Calculated properties

[transition-state theory on rev-vdW-DF2//r²SCAN+rVV10] α-cristobalite SiO2(101) surface with a single-silanol density of 4.9 nm⁻², reaction O-[C3H9Si]* + HfCl4 → O-HfCl3* + [C3H9Si]Cl at a full inhibitor layer of (dimethylamino)trimethylsilane (bound by SiMe3(NMe2) + H* → SiC3H9* + C2H7N; 2.5 per nm²), less one molecule per cell,, 1.63 nm² surface unit cell, gas-phase pressure of 10 Pa (remark: not checked against measurements; with estimated vibrations): log10 of the rate constant of the reaction from the adsorbed state in s⁻¹ (250 °C) = -7.2
[transition-state theory on rev-vdW-DF2//r²SCAN+rVV10] bare Cu(111), reaction Ru(tmm)(CO)3 → Ru(tmm)(CO)2* + CO* (Ru(tmm)(CO)3 = tricarbonyl(trimethylenemethane)ruthenium) at a full inhibitor layer of butanethiol (bound by BuSH → C4H9S* + ½ H2; 6.1 per nm²), 1.48 nm² cell, gas at 10 Pa (remark: not checked against measurements; a structure isn't fully relaxed; a surface atom is drawn up, over an unknown barrier; from a constrained structure, not a true saddle; the inhibitors move aside, over an unknown barrier; with estimated vibrations): log10 of the rate constant of the reaction from the adsorbed state in s⁻¹ (250 °C) = -26.9, log10 of the reaction probability per collision (250 °C) = -43.0
[transition-state theory on optB88-vdW//r²SCAN+rVV10] w-CoO(0001) with a bridging OH density of 5.7 × 10¹⁴ cm⁻² (Co native oxide model), reaction Ru(tmm)(CO)3 → Ru(tmm)(CO)2* + CO (Ru(tmm)(CO)3 = tricarbonyl(trimethylenemethane)ruthenium) at a full inhibitor layer of ethanol (bound by EtOH + OH* → C2H5O* + H2O; 5.7 per nm²), 1.40 nm² surface unit cell, gas-phase pressure of 10 Pa (remark: not checked against measurements; from a constrained structure, not a true saddle; the inhibitors move aside, over an unknown barrier; this method nearly closes the oxide's gap; with estimated vibrations): log10 of the rate constant of the reaction from the adsorbed state in s⁻¹ (250 °C) = -25.2
[transition-state theory on optB88-vdW//r²SCAN+rVV10] bare Ru(0001), reaction MoO2(acac)2 → MoO(acac)2* + O* (MoO2(acac)2 = bis(acetylacetonato)dioxomolybdenum), 1.57 nm² cell, gas at 10 Pa (remark: r2SCAN+rVV10 missed its lab check on sticking probabilities; a bond of the adsorbed molecule is much longer than in the gas; an unconfirmed saddle; with estimated vibrations): log10 of the rate constant of the reaction from the adsorbed state in s⁻¹ (250 °C) = 12.4
[transition-state theory on optB88-vdW//r²SCAN+rVV10] TiN (100), bare, reaction [C4H9S]* + MoO2(acac)2 → acac* + [C4H9S]MoO2(acac) (MoO2(acac)2 = bis(acetylacetonato)dioxomolybdenum) at a full inhibitor layer of butanethiol (bound by BuSH → C4H9S* + ½ H2; 5.6 per nm²), 1.78 nm² surface unit cell, gas-phase pressure of 10 Pa (remark: not checked against measurements; from a constrained structure, not a true saddle; its electronic state is in doubt; the reference layer relaxed to a lower form; with estimated vibrations): log10 of the rate constant of the reaction from the adsorbed state in s⁻¹ (250 °C) = -55.4
[transition-state theory on optB88-vdW//r²SCAN+rVV10] Si-OH/Ge-H-terminated Si0.5Ge0.5(100), every dimer having OH on its Si and H on its Ge, on alternate sides of the row, reaction O-[C3H9Si]* + MoO2Cl2 → O-MoOCl2(O[C3H9Si])* at a full inhibitor layer of (dimethylamino)trimethylsilane (bound by SiMe3(NMe2) + H* → SiC3H9* + C2H7N; 3.3 per nm²), less one molecule per cell,, 1.22 nm² surface unit cell, gas-phase pressure of 10 Pa (remark: not checked against measurements; one random arrangement of the alloy; with estimated vibrations): log10 of the rate constant of the reaction from the adsorbed state in s⁻¹ (400 °C) = 0.2
[transition-state theory on rev-vdW-DF2//r²SCAN+rVV10] F-terminated amorphous HfO2 (6.7 F nm⁻²), reaction F* + MoO2Cl2 → MoO2FCl2* (bound by one of its O in the place of that F), 1.19 nm² surface unit cell, gas-phase pressure of 10 Pa (remark: this method missed its lab check on sticking probabilities; a lower path may exist; includes a rearrangement of the surface; one patch of a glass that a learned potential made; the slab has a lower form; with estimated vibrations): log10 of the rate constant of the reaction from the adsorbed state in s⁻¹ (250 °C) = 2.0
[transition-state theory on HSE06-D3(BJ)//r²SCAN+rVV10] amorphous MoO3 with 4.1 OH/nm² (model of the native oxide on Mo), reaction O-[C3H9Si]* + Ru(EtCp)2 → O-Ru(EtCp)* + [C3H9Si]EtCp (Ru(EtCp)2 = bis(ethylcyclopentadienyl)ruthenium) at a full inhibitor layer of (dimethylamino)trimethylsilane (bound by SiMe3(NMe2) + H* → SiC3H9* + C2H7N; 2.7 per nm²), less one molecule per cell,, 1.46 nm² surface unit cell, gas-phase pressure of 10 Pa (remark: not checked against measurements; a lower path may exist; a structure isn't fully relaxed; from a constrained structure, not a true saddle; its electronic state is in doubt; one patch of a glass that a learned potential made; with estimated vibrations): log10 of the rate constant of the reaction from the adsorbed state in s⁻¹ (250 °C) = -44.9